First-principles data

When a (110) slab of B2 LiTl (16.9 Å thick layer) is calculated with mBEEF, the work function is 3.68 eV.

We ran vdW-DF3-opt2 on WPt6Cu (space group P4/mmm, #123) and found that its density of states within about 0.4 eV of the Fermi level is 0.726 states/eV per atom.